First-principles data

unfunctionalized TiN(100), ordered monolayer of the thiol C2H6S (R-SH → RS* + ½ H2, R = ethyl), 3.74 molecules/nm², 1 per cell | BEEF-vdW on rev-vdW-DF2 geometries (remark: not checked against measurements) | energy of reaction per attached molecule starting from the unfunctionalised substrate and the gas (negative if downhill) -0.93 eV | work function Φ of the uncoated substrate 3.15 eV
acetone adsorbed on Si0.5Ge0.5(100)-(2×1), with one H on each dimer atom, not dissociated, surface concentration 0.82E14 cm-2 | ωB97M-V//r2SCAN+rVV10 (remark: not checked against measurements; one random arrangement of the alloy; at best metastable, as a reacted form is lower in r2SCAN+rVV10) | adsorption energy (negative if bound) -0.45 eV
α-cristobalite SiO₂ (101) with silanol number αOH = 4.9 nm⁻² (single silanols), C atom (in C7H19HfN2O; bonded to 3 H and C; one of 2 alike) of the adsorbed product of the step O-Hf(NEtMe)3* + MeOH → O-Hf(NEtMe)2(OMe)* + HNEtMe (earlier: Hf(NEtMe)4 binds at O-H and loses NEtMe as HNEtMe), 0.61 nm⁻² coverage | PBEsol ΔSCF on r2SCAN+rVV10 geometries (remark: not checked against measurements; the product may have lower forms) | C 1s core-level shift (CLS) relative to the C atom with 3 H and one C as nearest neighbors in the free Hf(NEtMe)4 molecule -0.47 eV
HF* dissociation to F* and H* on the Si-terminated (112) surface of tetragonal MoSi₂ | harmonic transition-state theory on optB88-vdW//rev-vdW-DF2 (remark: the same calculation in rev-vdW-DF2 missed its lab check on barriers; the surface itself rearranges) | log₁₀ of the forward rate constant kf (s⁻¹) at 200 °C 8.6 | log₁₀ of the forward rate constant kf (s⁻¹) at 300 °C 9.1 | log₁₀ of the forward rate constant kf (s⁻¹) at 400 °C 9.4 | log10 of the site-normalized backward rate constant in s⁻¹ at unit coverages, 300 °C -7.7 | common logarithm of the reaction probability per molecule striking the surface from the gas at 300 °C -2.4
W(110)/amorphous Al₂O₃/W(110) stack, O atom (bonded to 4 Al at 1.87 to 2.05 Å; 3.7 Å into the amorphous Al2O3 from the electrode's outer plane) in a stack | r2SCAN ΔSCF (remark: atoms' shifts narrowly missed their lab check; one small model of the interface; the stack has a lower, rebuilt form; the shift's zero is unsure by a few tenths of an eV) | O 1s core-level shift with respect to the mean binding energy in a-Al₂O₃ 3–5.5 Å from the metal 0.18 eV
clean (110) facet of W, tetrakis(dimethylamido)hafnium adsorbed on a full inhibitor layer of ethanethiol (bound by EtSH → C2H5S* + ½ H2; 6.1 per nm²), 1.48 nm² slab cell, gas phase at 10 Pa | transition-state theory on optB88-vdW//r2SCAN+rVV10 (remark: not checked against measurements; with estimated vibrations) | log₁₀ of the equilibrium fractional surface coverage of the undissociated molecule at 250 °C, reactions excluded -9.3
gas-phase reaction between SiH₂I₂ and atomic H yielding SiHI₂ and H₂ by abstraction | transition-state theory with Eckart tunneling on PBE0-D3(BJ)//ωB97X-D3(BJ) | log₁₀ of the rate coefficient in cm³ molecule⁻¹ s⁻¹ at 100 °C in the high-pressure limit -10.2 | log₁₀ of the rate coefficient in cm³ molecule⁻¹ s⁻¹ at 200 °C in the high-pressure limit -10.1 | log₁₀ of the rate coefficient in cm³ molecule⁻¹ s⁻¹ at 300 °C in the high-pressure limit -10.0 | log₁₀ of the rate coefficient in cm³ molecule⁻¹ s⁻¹ at 400 °C in the high-pressure limit -10.0
zinc-blende InAs, Ga substitutional on In (Ga_In), neutral charge state | PBEsol (partly with r2SCAN force constants) + T-matrix and Boltzmann transport (remark: the same calculation in r2SCAN missed its lab check; the host's gap nearly or wholly closes in this functional) | critical defect density nc for a 10% loss of lattice thermal conductivity (LTC) at 300 K 4.4e+19 cm⁻³ | critical defect density nc for a 50% loss of lattice thermal conductivity (LTC) at 300 K 9e+20 cm⁻³
aqueous cleavage of the Si-Cl bond of Si(SiH3)3-Cl (a cluster model of silicon after a halogen's etch) by HO2⁻ (keeping its O-O bond), 3 additional explicit water molecules, 1 M etchant, associative pathway, not the lowest path found | ωB97M-V/C-PCM//B3LYP-D4 (remark: this method missed its lab check; rough, as a constrained structure stands in for a saddle) | Gibbs free energy of activation ΔG‡ at 25 °C for the greatest climb from the reactants or any previously reached minimum 33.8 kJ mol⁻¹
the gas-phase reaction MoCl5 + Si(NH2)3 → MoCl4 + SiCl(NH2)3, second reactant: a molecular model of a K centre, which is a threefold Si with an unpaired electron; surface modeled: silicon nitride | ωB97M-V//ωB97X-D3(BJ) (remark: not checked against measurements; the pair has a much lower bound form, so the molecule may stay on the site instead) | enthalpy of reaction at 298 K -350.7 kJ mol⁻¹ | reaction Gibbs energy ΔrG at 100 °C and 1 bar -345.3 kJ mol⁻¹ | reaction Gibbs energy ΔrG at 200 °C and 1 bar -343.7 kJ mol⁻¹ | reaction Gibbs energy ΔrG at 300 °C and 1 bar -342.0 kJ mol⁻¹ | reaction Gibbs energy ΔrG at 400 °C and 1 bar -340.2 kJ mol⁻¹
Ga1 N1 in P6₃mc, No. 186, growth-type intrinsic stacking fault (I1) on (0001), 3% tensile strain normal to the plane, including the work done against the constant normal stress | HSE06 on r2SCAN geometries (remark: not checked against measurements) | fault energy per unit area 28.0 mJ/m²
reaction [In(H₂O)₆]³⁺ + C₂H₂N₃⁻ ⇌ [In(C₂H₃N₃)(OH)(H₂O)₄]²⁺ + H₂O in aqueous solution, ligand, in any protonation state: 1,2,3-triazole | ωB97M-V/SMD//B3LYP-D4 with 12 explicit outer waters (remark: this method missed its lab check; the method's mean absolute error on like measurements is 1.8 log units) | log K for binding at 25 °C 8.4 | standard Gibbs free energy of reaction at 25 °C -47.8 kJ mol⁻¹
outward sulfur transport at the (111)-oriented rhodium surface, θ_S = 1.8 nm⁻², IS: lowest subsurface minimum at depth ≤ 2.15 Å, FS: lowest on-surface minimum | r2SCAN+rVV10 on rescaled rev-vdW-DF2 geometries (remark: not checked against measurements; the slab may have a lower magnetic state; a host atom moved far off its site; the saddle leads to a state with a displaced host atom) | overall activation barrier Ea (not ZPE-corrected) 0.19 eV
hydrogen-terminated silicon (111) surface with a single hydrogen atom on every outermost silicon atom, ordered monolayer of the alkene C6H12 (Si-H* + R-CH=CH2 → Si-CH2CH2R*, R = butyl), 3.13 molecules/nm², 2 per cell | rev-vdW-DF2 (remark: not checked against measurements) | energy of reaction per attached molecule starting from the unfunctionalised substrate and the gas (negative if downhill) -1.65 eV | grafting energy per unit area from the vapour onto the ungrafted surface (negative = favourable) -5.2 eV/nm²
hydrolytic splitting of the SiF₃-OB(OH)₂ cluster (borosilicate glass model) at its Si-O linkage by H₃O⁺ in acidic aqueous solution, 3 additional explicit water molecules, 1 M etchant, associative mechanism | LC-ωPBE-D3(BJ)/SMD//B3LYP-D4 (remark: this method missed its lab check; a lower path may exist; probably too high, as the hydronium must stay beside the bond) | Gibbs free energy of activation ΔG‡ at 25 °C for the greatest climb from the reactants or any previously reached minimum 68.9 kJ mol⁻¹ | common logarithm of the transition-state theory (TST) rate per bond per second in 1 molar etchant at 25 °C 0.7
chlorine adatom on a clean nickel (100) surface, adsorbate density 1.04 nm^-2 | r2SCAN+rVV10 | adsorbate charge state from Bader charge analysis (net charge, electron gain negative) -0.55 e | adsorbate-induced work-function shift, Δφ -0.06 eV | absolute Hirshfeld spin moment of the adsorbate 0.08 μB
SiCl₂SiCl₃ adsorbed at the (011) face of PtSi with Si termination (axis convention b < a < c) | rev-vdW-DF2 | sum of net atomic Bader charges over the adsorbate -0.15 e | Δφ on adsorption at 1.58 nm² per adsorbate 0.17 eV | maximum harmonic vibrational wavenumber of the adsorbate 570 1/cm
hexagonal La₂O₃ in P3̄m1, No. 164, Sc substitutional on La (Sc_La), most stable configuration of each charge state | HSE06 hybrid DFT (remark: the supercell may bias an open shell's anisotropy; unreliable, as a carrier is only weakly bound; not checked against measurements) | ΔE_form at ε_vol = -1.5% (hydrostatic), q = -1, EF at VBM -39 meV | ΔE_form at ε_vol = +1.5% (hydrostatic), q = -1, EF at VBM 16 meV | change in defect formation energy at -2% biaxial strain in the (001) plane for charge state -1, with the Fermi level at the VBM -187 meV | change in defect formation energy at +2% biaxial strain in the (001) plane for charge state -1, with the Fermi level at the VBM 15 meV | strain-induced shift in formation energy for the lowest-energy defect orientation, uniaxial stress along [100], -1% strain, q = -1, EF = E_VBM -56 meV | strain-induced shift in formation energy for the lowest-energy defect orientation, uniaxial stress along [100], +1% strain, q = -1, EF = E_VBM -26 meV
charge-compensated Y/Ga co-doped polar orthorhombic ZrO₂ (Pca2_1) with Y on 3.12% and Ga on 3.12% of cation sites and vacancies on 1.56% of O sites, unstressed, one Zr₃₀YGaO₆₃ special quasi-random structure, single-domain, long axis labelled 1, positive 3 along the polarization relative to the fluorite parent phase | r2SCAN meta-GGA (remark: not checked against measurements) | e33 -1.18 C/m2 | e31 -1.48 C/m2 | e32 -1.65 C/m2 | e15 -0.18 C/m2 | e24 0.79 C/m2
amorphous InGaZnO₄ cooled from the melt at 3 K/ps, In atom (bonded to 5 O at 2.02 to 2.21 Å), non-defective cell, melt-quench realization 4 | r2SCAN with semicore states (remark: such values missed their lab check, which had only other elements; a learned potential made the glass) | C_Q(¹¹⁵In) -283 MHz
layered hexagonal (held flat) GaN with Lu on 8.33% of the cation sites, stress-free, one quasi-random Ga44Lu4N48 cell | HSE06 on r2SCAN+rVV10 geometries (remark: not checked against measurements) | energy referenced to the wurtzite polymorph 418.6 meV per formula unit
zinc-blende GaP in F4̄3m, No. 216, P self-interstitial (Pᵢ), charge 0, spin 1/2, about Cs symmetry, nucleus: Ga with 4 P at 2.36 to 2.37 Å, 5.42 Å from the atom with the most spin, mean of 2 alike | PBEsol on HSE06 geometries (remark: the isotropic part lacks core polarization) | isotropic hf interaction constant a of ⁶⁹Ga 25.7 MHz | Ga-69 dipolar hyperfine constant A_dip (A∥ = A_iso + 2A_dip) 3.06 MHz
Ta-site K in amorphous TaN, averaged over sites | PBEsol on r2SCAN geometries (remark: not checked against measurements; a learned potential made the glass) | formation energy of the substitutional atom, bulk K and Ta references 3.55 eV
amorphous Si3N4 with 4.3 NH2 and 4.3 NH per nm², reaction [C2H2N3]* + HfCp(NMe2)3 → NMe2* + [C2H2N3]Hf(C5H5)(NMe2)2 (HfCp(NMe2)3 = (cyclopentadienyl)tris(dimethylamido)hafnium) at a full inhibitor layer of 1,2,4-triazole (bound by triazole + NH2* → C2H2N3* + NH3; 3.4 per nm²), 1.16 nm² cell, gas at 10 Pa | transition-state theory on r2SCAN+rVV10 (remark: not checked against measurements; from a constrained structure, not a true saddle; its edge-sharing tetrahedra may be unusually reactive; one patch of a glass that a learned potential made; the separated products may be too high; the slab has a lower form; with estimated vibrations) | log10 of the net rate per site in s⁻¹ at 150 °C, ignoring competing reactions -7.9 | log10 of the net rate per site in s⁻¹ at 250 °C, ignoring competing reactions -7.2 | log10 of the net rate per site in s⁻¹ at 350 °C, ignoring competing reactions -6.6
alpha-Al₂O₃, interstitial Mg atom (Mgᵢ), [defect] = 1×10²⁰ cm⁻³, q = +2, ignoring scattering from mobile carriers | PBEsol (partly with r2SCAN force constants) + T-matrix and Boltzmann transport (remark: the same calculation in r2SCAN missed its lab check on dopants that give free carriers; the defect's scattering is probably a little low) | mode-averaged phonon-defect scattering rate at 2 THz with only the interatomic force constants (IFCs) perturbed 0.75 ns⁻¹ | mode-averaged phonon-defect scattering rate at 3 THz with only the interatomic force constants (IFCs) perturbed 3.9 ns⁻¹ | mode-averaged phonon-defect scattering rate at 4 THz with only the interatomic force constants (IFCs) perturbed 13 ns⁻¹ | mode-averaged phonon-defect scattering rate at 6 THz with only the interatomic force constants (IFCs) perturbed 110 ns⁻¹ | mode-averaged phonon-defect scattering rate at 8 THz with only the interatomic force constants (IFCs) perturbed 170 ns⁻¹ | mode-averaged phonon-defect scattering rate at 12 THz with only the interatomic force constants (IFCs) perturbed 200 ns⁻¹
T-phase (P42/nmc) HfO₂ (101) film with 6 layers of metal ions and vacuum on both sides, indices referred to a 3.6 × 3.6 × 5.2 Å cell, clean surfaces, 2 Sc substituting for Hf and 1 O vacancy per 45 Å² surface cell, dopants in the second cation layer from the surface | one-shot HSE06 on r2SCAN+rVV10 orbitals and geometries (remark: the same calculation in r2SCAN+rVV10 missed its lab check; the doped film is only metastable; includes the doped film's leaving its phase with the dopants in the middle) | segregation energy from the film's middle (negative if favorable) 0.158 eV per Sc
AlClF₂* → AlF₂* + Cl* on Al/Ni-terminated NiAl(110) | optB88-vdW//rev-vdW-DF2 (remark: the same calculation in rev-vdW-DF2 missed its lab check; the saddle has no imaginary mode on a rigid slab) | activation barrier relative to the adsorbed reactant 0.61 eV | TS energy vs. gas-phase reactant -1.36 eV
the aqueous equilibrium [Cu(H2O)6]²⁺ + CH4N2O ⇌ [Cu(CH4N2O)(H2O)5]²⁺ + H2O, ligand, in any protonation state: urea | r2SCAN-D4/SMD//B3LYP-D4 with no outer waters (remark: the same calculation in ωB97M-V/SMD missed its lab check; the method's mean absolute error on like measurements is 8.8 log units) | log K for binding at 25 °C 3.1
Si dangling bond back-bonded to three Si atoms near the SiO₂/Si(001) interface (model 3), 0.8 Å into the Si from interface 2, total charge 0, reaction: Si• + H2 → Si-H + H | HSE06 hybrid DFT (remark: one path at one site in one model; the end is hardly a minimum; this method missed its lab check) | reverse barrier 0.01 eV | EFS − EIS 1.08 eV
Si-terminated (0001) surface of 4H-SiC with one hydrogen atom adsorbed on each terminal Si, surface Si atom (bonded to 3 C, and to O of the adsorbate; level with the adsorbate-free surface's top heavy atom) beside reacted atomic O (turned into OH (with H from the slab, on Si)), 1.02 nm⁻² coverage | PBEsol ΔSCF on r2SCAN+rVV10 geometries (remark: other products may be lower) | Si 2p3/2 binding energy (referenced to the vacuum level of the adsorbate-free surface, calibrated to one measured line) 105.94 eV | Si 2p3/2 binding energy shift relative to the substrate peak 0.35 eV
gas-phase reaction Ru(hfac)2(CO)2 → Ru(hfac)2(CO) + CO, hfac: hexafluoroacetylacetonate | optB88-vdW//PBE0-D3(BJ) (remark: the same calculation in ωB97M-V missed its lab check) | reaction enthalpy at 298 K 195.2 kJ mol⁻¹
the transition state of the gas-phase reaction Hf(CH3O)3Cp + Si(NH2)4 → Hf(CH3O)2(NH2)Cp + Si(NH2)3(OCH3), singlet path, step 2 of 2; second reactant: a molecular model of an amino group; surface modeled: silicon nitride | ωB97X-D3(BJ) (remark: another of the model's groups binds in the highest saddle, which may lie too low) | hafnium–oxygen distance for the bond that the reaction cleaves 2.38 Å | Hf-O MBO (bond broken on reaction) 0.27 | silicon–nitrogen distance for the bond that the reaction cleaves 2.68 Å | Si-N MBO (bond broken on reaction) 0.18 | d(Hf–N) for the bond formed by the reaction 2.19 Å | Mayer bond order (MBO) of the Hf–N bond created during the reaction 0.85